{"formula": "Sc3AlN4", "sg": "I4/mmm", "xc": "PBEsol", "lattice parameter along the a axis [angstrom]": 4.404, "unit-cell edge length c [angstrom]": 8.695, "theoretical density [g/cc]": 4.291, "nearest-neighbor distance averaged over all atoms [angstrom]": 2.146, "shortest bond length from N to its first coordination sphere [angstrom]": 2.091, "longest N bond length in the first coordination shell [angstrom]": 2.256}
{"formula": "ZrCo2Si2", "sg": "Fmmm", "xc": "PET-OMAD-S (machine-learned potential)", "Hill-averaged shear modulus GH [GPa]": 106.6, "Young's modulus (Voigt–Reuss–Hill average) [GPa]": 267.5, "maximum zone-centre phonon frequency ω_max of the modelled cell [cm-1]": 504.1, "Voigt-Reuss-Hill Poisson ratio ν_VRH": 0.255, "longitudinal sound velocity vl (polycrystalline) [km s⁻¹]": 6.953, "vt (polycrystal) [km s⁻¹]": 3.987}